A (110) slab of GaN (about 11 Å thick) was studied in PBEsol, where its computed electronic band gap equals 1.56 eV.
A 2D sheet of Sn₃SiS₈ [C2/m] (2 layers) was studied in PBE+D3(BJ), where its computed electronic band gap equals 1.21 eV.
A (11-20)-oriented surface of LiNbO₂ [P6₃/mmc] (5.7 Å film) was studied in r2SCAN+D3(BJ)-ATM, where its computed electronic band gap equals 0.20 eV.
A (001)-oriented surface of Hf₂TiN₃ [Immm] (14.2 Å film) was studied in PBE, where its computed electronic band gap equals 0.00 eV.